Calculated properties

r²SCAN+rVV10 run on intermetallic Sc2Ta2W3Re2 (P-3m1) finished: volume = 17 Å³/atom
HSE run on Ti4Sb2S11 (P-1) finished: calculated band gap = 0.7 eV
r²SCAN+U run on Sr8Ti7O20(O2)2 (Aea2) finished: density = 4.98 g/cm³, energy above competing phases = 18 meV/atom
r²SCAN+rVV10 run on tungsten nitride (W5N6) (P63/mcm), (11-24) slab finished: work function = 4.3 eV
DD-RSH-CAM run on dysprosium thulium oxide (DyTm3O6) (Ia-3) (remark: 4f levels left out) finished: calculated band gap = 7.1 eV
r²SCAN run on BeSiAs2 (Pna21), (100) slab finished: surface energy = 0.9 J/m2
r²SCAN run on Ti2PSe2 (P63/mmc), (0001) surface finished: surface energy = 0.1 J/m2
r²SCANh run on vanadium nickel silicide (V3Ni10Si) (C2/m) (remark: the magnetic order is undecided) finished: largest atomic moment = 1.06 μB, magnetisation = 0.08 T
the study of doping limits (r²SCAN, against HSE06's band edges) run on silver magnesium gallium sulfide (AgMg6GaS8) (Cm) finished: p-type doping limit above the valence-band top = 0.77 eV, n-type doping limit below the conduction-band bottom = 0.89 eV, lower doping limit = 0.77 eV
RPA, on RPBE's structures run on intermetallic TaNiPd4Au4 (Cmmm), (010) slab, sites: 2 finished: adsorption energy of CO in the RPA = -0.20 eV
HSE run on RbNb3O7(O2) (C2/m) finished: calculated least direct gap = 3.64 eV, calculated band gap with spin-orbit coupling = 3.62 eV, density = 4.33 g/cm³, energy above competing phases = 74 meV/atom
r²SCAN+rVV10 run on K2(NO2)Br (Pbca) finished: shear modulus = 6 GPa, Young's modulus = 17 GPa
r²SCAN run on Al5P3Te3 (Cc) finished: net magnetic moment = 0.0 μB/atom
HSE run on Co4Sc3Cr2V3O16 (P21) finished: calculated least direct gap = 2.72 eV
LDA run on intermetallic ScMnCu4 (F-43m) finished: largest atomic moment = 3.54 μB, magnetisation = 0.62 T, size of the spin polarisation at Fermi level = 43 %, lead of parallel spins over the best other order = 7 meV per magnetic atom
LDA run on gold bismuth antimonide (Au5Bi2Sb4) (P-3m1), (10-10) slab finished: work function = 4.6 eV
HSE run on SrCa5W2O12 (R3) finished: static dielectric constant = 17
HSE run on manganese(III) oxide (Mn2O3) (Pbcn) finished: calculated least direct gap = 1.88 eV; vs experimental value: Mn2O3 (ζ, perovskite, P-1): band gap 0.45 eV (direct)
HSE run on scandium indium oxide (ScIn3O6) (Ia-3) finished: formation energy = -2.1 eV/atom
HSE run on ordered BSe0.5S0.5 (Cm) finished: calculated band gap = 3.5 eV
r²SCAN run on CrB-type HfPt, (010) slab finished: surface energy = 1.9 J/m2
r²SCAN+rVV10 run on zinc iodide (ZnI2) (Fdd2) finished: density = 4.32 g/cm³, energy above competing phases = 18 meV/atom, cohesive energy = 2.18 eV/atom; vs experimental value: ZnI2 (I41/acd): density 4.736 g/cm³ (298 K), cohesive energy 1.83 eV per atom
r²SCAN+rVV10 run on NaBiTeS (P21/m), neutral Te-site vacancy finished: change of the net moment by a vacancy = 0.00 μB
r²SCAN+rVV10 run on Rb12K12AgO6Cl11 (C2), (20-1) surface finished: surface energy = 0.3 J/m2
r²SCAN-L run on Mg4Ta6Mo6Zn2C9 (C2/m) finished: density = 9.03 g/cm³
G0W0 from r²SCAN, before the exciton run on calcium aluminum thorium oxide (CaAl2ThO6) (P21/m) finished: calculated band gap by G0W0, before the exciton = 7.48 eV
the study of a defect (r²SCAN, against HSE06's band edges) run on Cu3Cd2Zn2Al3Te8Se2 (P1), interstitial H finished: defect's formation energy in mid-gap, under the growth that favours it = 1.45 eV
r²SCAN run on strontium vanadium oxide (Sr4V3O10) (I4/mmm) finished: shear modulus = 97 GPa, Young's modulus = 244 GPa
r²SCAN+rVV10 run on intermetallic Na2Cd (P63/mmc) finished: density = 3.08 g/cm³, energy above competing phases = 104 meV/atom, cohesive energy = 1.15 eV/atom, states at Fermi level = 0.39 per eV per atom
r²SCAN run on Ni3Cd2Al2 (I4/mmm) finished: shear modulus = 47 GPa, Young's modulus = 126 GPa
r²SCAN+rVV10 run on Na2Ba3HgPo2Te2 (R-3m) finished: volume = 37 Å³/atom
r²SCANh run on Ra4TiO6 (I4/mmm) finished: formation energy = -2.9 eV/atom